First-principles data

| compound | symmetry | case | functional | remark | energy of formation [eV] |
|---|---|---|---|---|---|
| Ag2 Ni3 Pd3 Sn4 | P2/m, No. 10 | neutral Pd vacancy (V_Pd) (14-fold site), 24-atom cell, chemical potentials of the pure elements | r2SCAN+SOC | doubtful: it includes the strain energy of another functional's geometry | 0.78 |